Calculated properties

compound	symmetry	system	method	remark	result
rutile tin dioxide	-	carbon dopant on an oxygen site, charge -1, C2v symmetry, atom: the defect's C, with 3 Sn as neighbours	DFT (r2SCAN)	-	largest wavenumber from the one-atom partial Hessian (rest of the lattice frozen) 877 cm^-1; middle principal Einstein frequency of the atom with the rest of the lattice held fixed 695 cm^-1; lowest principal Einstein frequency of the atom with the rest of the lattice held fixed 324 cm^-1
a-GaZnO (Ga:Zn = 5:1)	-	O atom (bonded to 3 Ga; 2.87 Å from the defect) at an O vacancy (charge +2; the missing O was bonded to 2 Ga and 1 Zn; nearest metals Ga at 2.0 Å, Ga at 2.1 Å, Zn at 2.5 Å, Ga at 3.6 Å and Zn at 3.7 Å)	HSE06 on r²SCAN geometries	such values missed their lab check; a learned potential made the glass	C_Q (e²qQ/h) of ¹⁷O 4.85 MHz
bulk ZnTe (F-43m) in which 3.12% of the tellurium sites are occupied by arsenic (impurity density 5.6×10²⁰ cm⁻³)	-	regular array of uncharged dopant atoms, r2SCAN+rVV10-optimized cell of the undoped host, spin-orbit effects omitted	TASK on r²SCAN geometries	the same calculation in HSE06 missed its lab check	calculated doping-induced band gap change between the host-like band edges -0.070 eV
unsupported w-ZnO(10-10) film (P6_3mc, 6 cation layers)	-	2×1 lateral cell (34 Å²), no adsorbates, 1 substitutional Ca at Zn sites, dopants in the subsurface cation layer	PBEsol on r²SCAN+rVV10 geometries	not checked against measurements	solution energy (taking up rock-salt CaO and giving off wurtzite ZnO) 0.466 eV per Ca; dopant-induced shift in the vacuum-level step ΔE_vac (dopant side minus far side) 0.20 eV
amorphous In-Ga-Zn oxide (In:Ga:Zn = 1:1:4)	-	Zn atom (bonded to 4 O; 3.80 Å from the defect) at an O vacancy holding one H (charge +1; as H on metal; the missing O was bonded to 1 In, 1 Ga and 2 Zn; nearest metals Ga at 1.8 Å, Zn at 2.0 Å, In at 2.5 Å, Zn at 2.6 Å and Ga at 3.2 Å)	LAK on r²SCAN geometries	such values missed their lab check; a learned potential made the glass; the sign means little, as η is near 1	⁶⁷Zn NQCC (C_Q) 15.4 MHz
gas-phase protolysis ScCp2Cl + N2H4 → Sc(NH2NH)CpCl + CpH	-	-	ωB97M-V//ωB97X-D3(BJ)	this method missed its lab check on transition metals' reaction enthalpies	298 K reaction enthalpy 52.6 kJ mol⁻¹; Gibbs free energy of reaction at 100 °C and 1 bar 46.7 kJ mol⁻¹; Gibbs free energy of reaction at 200 °C and 1 bar 45.1 kJ mol⁻¹; Gibbs free energy of reaction at 300 °C and 1 bar 43.6 kJ mol⁻¹; Gibbs free energy of reaction at 400 °C and 1 bar 42.0 kJ mol⁻¹
alpha-quartz germanium dioxide	-	complex formed by a chlorine dopant on an oxygen site and an oxygen-site vacancy, lowest-energy state along the hop path	DFT (PBEsol)	the pair may not be bound; a rival form or path lies close; depends on the cell's size; not checked against measurements	lowest principal value of the defect elastic dipole, q = +3, Fermi energy at the valence-band maximum (expansion positive) -7.4 eV; middle principal elastic dipole moment at charge +3, Fermi level at VBM (sign convention: positive expands the crystal) 4.6 eV; largest eigenvalue of the defect force-dipole tensor at charge +3, with the Fermi level at the valence band edge (positive when the defect expands the lattice) 6.0 eV
amorphous Ga2O3	-	Ga atom (bonded to 4 O; to 5 O without the defect; 3.86 Å from the defect) at an O vacancy holding two H (charge +2; as one H on metal and a hydroxyl; the missing O was bonded to 3 Ga; nearest metals Ga at 1.9 Å, Ga at 2.3 Å, Ga at 2.5 Å, Ga at 2.7 Å and Ga at 2.9 Å)	DFT (r2SCAN)	such values missed their lab check; a learned potential made the glass	gallium-71 quadrupolar coupling C_Q 15.9 MHz; quadrupole asymmetry parameter η 0.62
bimolecular oxidative-addition reaction between Rh(CH2CHCH2)(CO)2(g) and CH3OH(g) producing RhH(CH2CHCH2)(CH3O)(CO)2(g)	-	-	r²SCAN-D4//ωB97X-D3(BJ)	the same calculation in ωB97M-V missed its lab check on transition metals' reaction enthalpies; the path may end in a higher isomer of the product	298 K reaction enthalpy 68.4 kJ mol⁻¹
alpha-cristobalite SiO2 (101) surface carrying 4.9 × 10¹⁴ single silanols/cm²	-	band of the Si-O stretch of O bonded to Hf and Si (mixed with the Hf-O stretch of O bonded to Hf and Si; one mode per cell) at the reacting site after the step O-Hf(C5H5)2Cl* + H2O → O-Hf(C5H5)2(OH)* + HCl (earlier: HfCp2Cl2 binds at O-H and loses Cl as HCl), in-plane cell area of 1.6 nm²	rev-vdW-DF2	such values missed their lab check in r2SCAN+rVV10; the product may have lower forms	ν̃_harm 1039 cm^-1
bare bixbyite In2O3(111)	-	etch step *OH + *OH → *O + H2O(g) (H2O forming from OH and a neighbouring OH; once the site has reacted with 2 HBr), 1.78 nm² cell	rev-vdW-DF2//r²SCAN+rVV10	not checked against measurements; a better way to the gas may need less; the initial surface may have a lower form	ΔE_overall (maximum of later-state minus earlier-state energy, incl. desorption) 2.46 eV
interstitial In near the interface of amorphous Al2O3 on amorphous InGa3Zn2O8	-	3.8 Å into the amorphous InGa3Zn2O8 from interface 1, bonded to 5 O at charge +3	hybrid DFT (HSE06)	one site in one model; shallow levels aren't counted; includes a wider rearrangement of the stack; the defect moves or rebonds away from this site	Fermi-level-independent charge state in the band gap of amorphous InGa3Zn2O8 3 e
gaseous GaMe(SMe)	-	name: (methanethiolato)(methyl)gallium	binary-encounter-Bethe (BEB) theory on G0W0 levels//ωB97X-D3(BJ)	this method missed its lab check	maximum total EI cross section 14.1 Å²
monoclinic zirconia	-	complex formed by a germanium dopant on a zirconium site and a magnesium dopant on a zirconium site, lowest-energy structure taken separately for each charge	hybrid DFT (HSE06)	the pair may not be bound; not checked against measurements	trace of the relaxation volume tensor for q = -4, E_F at the VBM 11.1 Å^3; relaxation volume ΔV_rel of the -4 charge state, Fermi energy at the conduction band edge 13.4 Å^3; dΔE_f/dε for (001) in-plane biaxial strain (positive in tension), q = -4, ε_F = 0 at the VBM -291 meV/%; strain derivative of the defect formation energy under uniaxial tension along [100], charge state -4, Fermi level at the VBM -219 meV/%
amorphous In-Ga-Zn oxide (In:Ga:Zn = 1:4:1)	-	O atom (bonded to 3 Ga at 1.86 to 2.07 Å), defect-free, quenched sample 4	DFT (r2SCAN)	such values missed their lab check; a learned potential made the glass	C_Q (e²qQ/h) of ¹⁷O 5.69 MHz; quadrupole asymmetry parameter η 0.11
amorphous In-Ga-Zn oxide (In:Ga:Zn = 1:1:2)	-	O atom (bonded to 2 In and 1 Zn; 3.62 Å from the defect) at an O vacancy (charge 0; the missing O was bonded to 1 In and 2 Zn; nearest metals Zn at 1.6 Å, Zn at 1.6 Å, In at 2.1 Å, Zn at 2.8 Å and In at 3.0 Å)	DFT (r2SCAN)	such values missed their lab check; a learned potential made the glass	C_Q (e²qQ/h) of ¹⁷O 3.54 MHz; quadrupole asymmetry parameter η 0.72
aqueous-phase [Ga(C7H4O3)(H2O)4]+	-	octahedral, singlet, ligand bound by 1 carboxyl O and 1 phenolic O; ligand, in any protonation state: salicylate	ωB97M-V/SMD//B3LYP-D4 with 12 explicit outer waters	-	net intrinsic atomic orbital charge of the outer-sphere water molecules 0.46 e
lone P ad-atom directly on InAs(110), with no layer in between	-	-	HSE06//r²SCAN+rVV10	the same calculation in r2SCAN+rVV10 missed its lab check on barriers; the adatom is metastable, as it's lower once it enters or rearranges the surface; it may sink or react before it hops	surface migration energy by the hopping mechanism, second easiest direction 1.199 eV
3C-SiC	F-43m	Mn on Si's site, neutral, 3 unpaired electrons, 1e20 defects/cm³	HSE06 (partly with r²SCAN force constants) + T-matrix and Boltzmann transport	the same calculation in r2SCAN missed its lab check; leaves out scattering by the defect's spin or reorientation; rough, as its electronic state depends on the k-points; rough, as a distortion around the defect is nearly unstable	⟨τ_ph-def⁻¹⟩ at 2 THz 2900 ns⁻¹; ⟨τ_ph-def⁻¹⟩ at 3 THz 360 ns⁻¹; ⟨τ_ph-def⁻¹⟩ at 4 THz 210 ns⁻¹; ⟨τ_ph-def⁻¹⟩ at 6 THz 310 ns⁻¹; ⟨τ_ph-def⁻¹⟩ at 8 THz 180 ns⁻¹; ⟨τ_ph-def⁻¹⟩ at 12 THz 91 ns⁻¹
t-phase HfO2 (space group P42/nmc) with 6.25 cation% Mg and 6.25 cation% Mo	-	fully relaxed, single Hf28Mg2Mo2O64 SQS	DFT (PBEsol)	the same calculation in r2SCAN+rVV10 missed its lab check; the tetragonal cell is distorted, and is tetragonal only on average	total energy relative to the ferroelectric orthorhombic phase (Pca21) 24.5 meV per formula unit
clean Rh(111)	-	Cl atom (bonded to Si, and to Rh of the surface; one of 2 alike) of intact adsorbed SiMe2Cl2, surface coverage 1.01 nm⁻²	r²SCAN ΔSCF on r²SCAN+rVV10 geometries	its lab check passed, but had no case like this; at best metastable, as a reacted form is lower	Cl 2p3/2 core-level binding energy (CLBE, Fermi-level reference, aligned to one measured peak) 200.16 eV
amorphous In-Ga-Zn oxide (In:Ga:Zn = 2:3:1)	-	O atom (neighbours Ga at 1.86 Å (which has 4 O), Ga at 1.87 Å (3 O), In at 2.35 Å (5 O); 3.45 Å from the defect) at an O vacancy holding one H (charge 0; as H on metal; the missing O was bonded to 3 In; nearest metals In at 2.0 Å, In at 2.1 Å, Ga at 2.4 Å, In at 2.6 Å and Ga at 3.1 Å)	DFT (r2SCAN)	not checked against measurements; a learned potential made the glass; it may ionize in a larger cell; this form is never the stable one in HSE06	isotropic component of the ¹⁷O hyperfine tensor -50.7 MHz; ¹⁷O hyperfine coupling A_xx (smallest-magnitude principal value) -32.3 MHz; principal value of A(¹⁷O) with the second-largest magnitude -32.8 MHz; ¹⁷O hyperfine principal value (largest in magnitude) -87.2 MHz
rutile (titanium dioxide)	-	cerium dopant on a titanium site	hybrid DFT (HSE06)	a charge may not be stable; a further charge may be stable; not checked against measurements	only stable charge state q 0.00 e
hydroxylated hexagonal La2O3(0001), with 10.0 OH per nm²	-	In atom (in C2H6In; bonded to 2 C, and to 2 O of the surface) of the adsorbed product of the step O-H* + InMe3 → O-InMe2* + CH4, coverage 0.83 per nm²	PBEsol ΔSCF on r²SCAN+rVV10 geometries	its lab check passed, but had no case like this; one of several forms of this termination; the surface is metastable, as it has a lower form; its calibration, in a metal, may not carry over; the product may have lower forms; a little less sure, as it converged slowly	binding energy E_b of the indium 3d5/2 level with respect to the vacuum level of the surface without adsorbates (calibrated to one measured line) 448.14 eV
Ga7AlAs8	F-43m	Ir on Al's site, an ordered alloy	DD-RSH-CAM	-	r_min(Ir–As), charge state q = -1 2.35 Å; Δr(Ir) from the lattice site, q = -1 0.15 Å; r_min(Ir–As), charge state q = -2 2.38 Å; Δr(Ir) from the lattice site, q = -2 0.15 Å
H loss from Si3H8* to form SiH3SiH2SiH2* and H* on the Si-terminated (111) facet of C54-type TiSi2 already bearing 15.4 F adatoms per nm²	-	in-plane cell area 1.36 nm²	rev-vdW-DF2	this method missed its lab check on clean surfaces' barriers; the layer has a lower arrangement that the search missed; the surface itself rearranges; counts from the reactant's rearranged layer; may include a further rebuilding of the surface; it binds differently on the clean surface	transition-state energy relative to that on the clean surface, both referenced to the gas phase 1.75 eV
gaseous SbCl3(NMe3)	-	name: trichloro(trimethylamine)antimony	binary-encounter-Bethe (BEB) theory on Hartree-Fock orbitals with an ωB97M-V threshold	not checked against measurements	Maxwellian electron-impact ionization rate coefficient at T_e = 2 eV 4.9e-16 m³/s; Maxwellian electron-impact ionization rate coefficient at T_e = 3 eV 4.2e-15 m³/s; Maxwellian electron-impact ionization rate coefficient at T_e = 5 eV 2.9e-14 m³/s; Maxwellian electron-impact ionization rate coefficient at T_e = 10 eV 1.6e-13 m³/s
a-InGaO (In:Ga = 3:1)	-	O atom (bonded to 3 In and 1 Ga; 2.19 Å from the defect) at interstitial H (charge -1; as a hydroxyl; nearest metals Ga at 2.4 Å, In at 2.6 Å, In at 2.7 Å, In at 2.8 Å and In at 2.9 Å)	DFT (r2SCAN)	such values missed their lab check; a learned potential made the glass; metals trap two of the electrons, and in HSE06 such forms are almost never as stable as charge +1; includes a lasting rearrangement of the glass	C_Q (e²qQ/h) of ¹⁷O -1.09 MHz; quadrupole asymmetry parameter η 0.76
OH adlayer/Al-terminated D0₂₃-ZrAl3(110)	-	in-plane cell area 1.47 nm²	rev-vdW-DF2	not checked against measurements	integral formation energy per adsorbate at 0.7 nm⁻², H2O(g)/H2(g) references -1.68 eV; integral formation energy per adsorbate at 2.0 nm⁻², H2O(g)/H2(g) references -1.67 eV
a 4-atom Ru cluster on TiN(111), with a full layer of NH in the places of the next N	-	lowest form found, unreacted with the surface	r²SCAN+rVV10	this method missed its lab check; the intact adatom is only metastable; rests on an intact structure that is metastable against reacting with the surface; an idealized termination	energy gain per atom on clustering of isolated adatoms (positive if clustering is favourable) 0.62 eV
magnesium oxide	-	arsenic dopant on a magnesium site, charge state q = 0, spin S = 1/2	DFT (r2SCAN)	-	minimum principal value of the onsite force-constant tensor Φ_ii of the arsenic atom 7.6 eV/Å²; intermediate principal value of the onsite force-constant tensor Φ_ii of the arsenic atom 7.6 eV/Å²; largest eigenvalue of the on-site force-constant matrix of As 18.1 eV/Å²
cubic copper	Fm-3m	pair of substitutional Ni and F atoms on the Cu sublattice, d = 4.33 Å vs 4.37 Å on the ideal lattice, 1 host neighbor in common, 108-site cell	DFT (r2SCAN)	-	magnetic moment on the Ni atom 0.00 Bohr magnetons; magnetic moment on the F atom 0.00 Bohr magnetons